Simulation summary

| Crystal | Space group | Functional | Modulus of rigidity (Hill average) [GPa] | Polycrystalline Young's modulus (Hill) [GPa] | Stiffness matrix element C11 [GPa] | Stiffness matrix element C12 [GPa] | Stiffness matrix element C44 [GPa] | Voigt-Reuss-Hill Poisson ratio ν_VRH |
|---|---|---|---|---|---|---|---|---|
| Cd4Te3S | Pm-3m | PET-OMat-S (machine-learned potential) | 23.14 | 60.02 | 89.64 | 29.13 | 19.32 | 0.297 |